First-principles data

compound, space group, theory, result
Ga3In5Se8, "Pm, No. 6", optB88-vdW, calculated widest DOS gap near the Fermi level EF 0.359 eV; calculated gap between the highest occupied and lowest unoccupied levels 0.359 eV
CsLiPbSe2, C2/m, PET-OMAD-S+D3(BJ) (machine-learned potential), frequency of the lowest Γ-point optical mode (negative values denote imaginary frequencies) 26.64 cm⁻¹